DFT results

PtNiGe2 in Pmn21, (100) surface, 7.2 Å film
functional: r2SCAN
work function: 4.79 eV

InAl2GaO6 in Cm
functional: SevenNet-0 (machine-learned potential)
volume: 11.3 Å³ per atom

InGaNAs in R3m
functional: PBE
density of states within about 0.2 eV of the Fermi level: 0.299 states/eV per atom

CoPd2Ni in Pmm2, orthorhombic
functional: MACE-MPA-0 (machine-learned potential)
remark: without LO-TO splitting
highest zone-center phonon: 222 cm⁻¹